{"compound": "rutile MgF2", "space_group": "P42/mnm", "method": "DFT-PBEsol", "unit-cell parameter a [Å]": 4.626, "c [Å]": 3.055, "lab value": "a = 4.623, c = 3.052 Å (rutile, single crystal, 298 K, single-crystal X-ray diffraction)"}
{"compound": "GeSn₃O₈", "space_group": "Immm", "system": "Cl dopant on an O site (site 3 of 3), 1/16 substitution", "method": "DFT (r2SCAN)", "unit-cell parameter a [Å]": 6.343, "lattice constant b [Å]": 7.019, "c [Å]": 6.649, "avg. dopant–NN distance (3 neighbors) [Å]": 2.399, "change in cell volume per atom [%]": 7.840}
{"compound": "GeSiN₂O", "space_group": "Cm", "method": "DFT-PBEsol", "unit-cell parameter a [Å]": 5.638, "lattice constant b [Å]": 9.109, "c [Å]": 4.995}
{"compound": "Mo₆PtAl", "space_group": "Pm3̄", "method": "DFT-PBEsol", "unit-cell parameter a [Å]": 4.942}